First-principles data

Within CCSD(T)//ωB97X-D3(BJ), gaseous InMe(AsH3) (name: (arsine)(methyl)indium) (remark: not checked against measurements) is found to have an ionization energy without geometry relaxation of 7.24 eV, an AIE of 6.98 eV and a vertical electron affinity of 0.09 eV.
Substitutional Al on the Cd site in wurtzite CdSe in P63mc, No. 186 was studied in DD-RSH-CAM (remark: this method missed its lab check), where its highest stable defect charge state equals 1 e and its lower limit of the stable charge states equals 0.00 e.
A Ga atom (bonded to 5 O; 3.77 Å from the defect) at an O vacancy holding two H (charge 0; as two H on metals; the missing O was bonded to 3 Zn; nearest metals Zn at 1.6 Å, Zn at 2.1 Å, Zn at 2.3 Å, Zn at 3.1 Å and In at 3.7 Å) in a-InGaZnO4 cooled at a rate of 270 × 10¹² K/s was studied in HSE06 on r2SCAN geometries (remark: such values missed their lab check; a learned potential made the glass; the sign means little, as η is near 1), where its ⁷¹Ga quadrupole coupling C_Q (eQV_zz/h) equals 17.5 MHz.
Cr on Si's site in diamond cubic Si in Fd-3m (charge -1, spin 3/2, about C3v symmetry, nucleus: Si with 4 Si at 2.32 to 2.36 Å, 3.8 Å from the atom with the most spin, mean of 3 alike) was studied in DD-PBE0 on HSE06 geometries, where its atomic spin population (Voronoi partitioning) equals 0.002 electrons.
Within ωB97M-V//r2SCAN+rVV10, an inhibitor layer of pinacolborane (bound by HBpin + H* → BC6H12O2* + H2) on amorphous Al2O3 surface with an OH density of 7.2 nm⁻² (simulation cell cross-section 1.11 nm²) (remark: r2SCAN+rVV10 missed its lab check on layers' densities and losses; one patch of a glass that a learned potential made; the slab has a lower form) is found to have a ΔE per molecule added, θ = 0 → 0.9 nm⁻² of -1.69 eV, a ΔE per molecule added, θ = 0.9 → 1.8 nm⁻² of -1.87 eV, a ΔE per molecule added, θ = 1.8 → 2.7 nm⁻² of -1.62 eV and a ΔE per molecule added, θ = 2.7 → 3.6 nm⁻² of -0.90 eV.
Within r²SCAN, O at the Σ9 (114)[1-10] symmetric tilt grain boundary in fcc Rh (one solute atom per 1.23 nm²) (remark: only its sign was checked against measurements; the host has moments that may be an artifact; the fracture surfaces are metastable) is found to have a Rice-Wang change in cleavage work per impurity atom (negative when embrittling), impurity at its minimum-energy site on either cleaved surface of -2.11 eV and a W_sep(segregated) − W_sep(clean), solute at the lowest-energy site on either fracture surface of -0.28 J/m2.
HF-mediated Si–O bond scission in the SiO2 model cluster Si(OSiH3)2(OCH3)-OSiH3 in water (associative pathway, 3 additional explicit waters, etchant concentration 1 mol/L) was studied in ωB97M-V/C-PCM//B3LYP-D4 (remark: this method missed its lab check), where its complexation free energy at 25 °C (reactant complex minus separated reactants) equals 32.9 kJ mol⁻¹, its Gibbs free energy of the first transition state (Si-F bond formation and H transfer) relative to the separated reactants at 25 °C equals 72.2 kJ mol⁻¹, its ΔG(INT1, adduct) at 25 °C relative to separated reactants equals 63.6 kJ mol⁻¹, its Gibbs free energy of the second intermediate (adduct) relative to the separated reactants at 25 °C equals 47.6 kJ mol⁻¹ and its product-complex free energy at 25 °C, referenced to the free reactants equals 35.2 kJ mol⁻¹.
the reaction Ir(MeCp)(cod)* → Ir(cod)* + (MeCp)* on Ir(111) (cod: 1,5-cyclooctadiene) was studied in optB88-vdW//rev-vdW-DF2 (remark: this method puts whole depositions too far uphill), where its ΔE_rxn (species adsorbed separately) equals -2.74 eV.
The reaction [CH3O3S]* + MoO2Cl2 → Cl* + [CH3O3S]MoO2Cl at a full inhibitor layer of methanesulfonic acid (bound by MeSO3H + OH* → CH3SO3* + H2O; 3.4 per nm²), less one molecule per cell, on amorphous SiO2 surface with an OH density of 4.1 nm⁻² (A = 1.45 nm², P = 10 Pa) was studied in transition-state theory on HSE06-D3(BJ)//r2SCAN+rVV10 (remark: not checked against measurements; one patch of a glass that a learned potential made; the slab has a lower form; with estimated vibrations), where its common logarithm of the net per-site reaction rate in s⁻¹ at 250 °C, competition from other reactions ignored equals -9.2, its common logarithm of the net per-site reaction rate in s⁻¹ at 400 °C, competition from other reactions ignored equals -7.4 and its common logarithm of the net per-site reaction rate in s⁻¹ at 550 °C, competition from other reactions ignored equals -6.2.
Within rev-vdW-DF2//r2SCAN+rVV10, the etch step *NH + HF(g) → F (on 1 Ga) + *NH-H (HF splitting its H-F bond; once the site has reacted with 1 HF) on (10-10) face of GaN with no preadsorbed species (supercell cross-section 0.99 nm²) (remark: not checked against measurements; a higher saddle may lie on the way) is found to have a reaction barrier measured from the adsorbed initial state of 0.95 eV, a transition state energy ETS referenced to the free reactants of -0.14 eV and a reverse activation barrier of 1.09 eV.
Within scalar-relativistic PBE0, an isolated pair of neutral F and Xe atoms (lowest electronic state found, relative to the separate atoms) (remark: not checked against measurements) is found to have a pair potential V(r) at r = 1.1 Å of 48.31 eV, a pair potential V(r) at r = 1.2 Å of 29.32 eV, a pair potential V(r) at r = 1.3 Å of 17.84 eV, a pair potential V(r) at r = 1.4 Å of 10.86 eV, a pair potential V(r) at r = 1.5 Å of 6.559 eV and a pair potential V(r) at r = 1.6 Å of 3.869 eV.
Within PBEsol ΔSCF on r2SCAN+rVV10 geometries, a Co atom (bonded to 4 C, and to N and Ti of the surface) of intact adsorbed CoCp(CO)2 on clean (100)-oriented TiN surface (surface coverage 0.86 nm⁻²) (remark: not checked against measurements; partly dissociated, with a bond stretched by over 18%; less sure for a transition metal in a compound) is found to have a core-level Co 2p3/2 binding-energy shift (relative to Co bonded to 7 C in gaseous CoCp(CO)2, after adding the adsorbate-free surface's work function) of -4.17 eV.